First-principles data

When Na1 Te2 Tl1 (space group P-6m2) is calculated with SCAN, the density of states within about 0.2 eV of the Fermi level is 0.053 states/eV per atom.
We ran optB88-vdW on Lu1 Ru3 Ta2 (space group P4/mmm) and found that its density of states within about 0.2 eV of the Fermi level is 0.793 states/eV per atom.